Simulation summary

r²SCAN gives Cd2SSe (P-4m2) (P-4m2 atomic arrangement with 67% mixed pairs) an energy relative to the I212121 order of 1.800 meV/atom.

r²SCAN gives SnSSe (Cc) an energy relative to the I212121 order of 0.137 meV/atom.

Tersoff (force field) gives SiGe (Cm) an energy relative to the I212121 order of 0.330 meV/atom.

PW91 gives AgInSTe (C2) (C2 ordered phase) (remark: doubtful: it includes the strain energy of another functional's geometry) an energy relative to the I212121 order of 2.775 meV/atom.

GGA-PBE predicts that AgGaSSe (P1) (P1 order with 67% unlike pairs) has an energy relative to the I212121 order of -1.578 meV/atom.

r²SCAN gives GeSSe (C2) (C2 ordered phase) (remark: doubtful: it includes the strain energy of another functional's geometry) an energy relative to the I212121 order of 1.236 meV/atom.

PBE+D3(BJ) predicts that CuGaSSe (Aem2) (remark: doubtful: it includes the strain energy of another functional's geometry) has an energy relative to the I212121 order of 32.86 meV/atom.